According to HSE06 hybrid DFT, MnReF6 (R-3) has a calculated smallest direct band-gap energy E_g,dir of 4.50 eV and a calculated band gap with SOC of 3.67 eV.